1. Li3Cu3P2Se8 in I-43m: r2SCAN+rVV10 bulk elastic modulus 47 GPa
2. C15 ZrFe2 in Fd-3m: r²SCAN calculated bandgap 0.0 eV
3. MgHg3Se4 in P-43m: r2SCANh enthalpy of formation -0.6 eV per atom
4. CuCd2GaS4 in P2, In_Cd center: the study of a defect (r2SCAN, against HSE06's band edges) mid-gap defect formation energy in the most favourable chemical-potential limit -0.36 eV
5. In2SiO5 in Pnnm: r2SCAN+rVV10 magnetic moment per atom 0.0 μB/atom
6. KNaSr3Ir8Si8 in I4mm: r2SCAN with spin-orbit coupling r²SCAN bandgap Eg with SOC 0.00 eV
7. WSeS in P-6m2: HSE06+D3 enthalpy of formation -0.8 eV per atom
8. CaCu7Mn4AlGe3Se16 in P1: HSE calculated bandgap 1.4 eV